DFT results

Calculations on a thin (110)-oriented layer of LaPt (approx. thickness 13 Å, Sm instead of the outermost La) with DFT (PBEsol) yield a net moment of 0.98 μB per atom.

With r2SCAN meta-GGA, we obtain for a (100)-oriented orthorhombic NiSeO$_3$ surface (Pnma) (8.8 Å thick film) (remark: not the ground state) a surface energy of 0.65 J/m².

Calculations on Te substituting for Ge (TeGe) in post-perovskite MgGeO$_3$ (Cmcm) (1 of 6 replaced) with r²SCAN+rVV10 yield a substitution energy of 4.70 eV.

Calculations on a (100) film of ScPd7Ge2 (about 8 Å thick (on the ordered crystal's own axes), with Cu for the outermost Pd) with r2SCAN meta-GGA (remark: doubtful: the cells may differ in a second way, such as a distortion that only some of them made, so their differences needn't come from the stated change) yield a work function of 4.45 eV.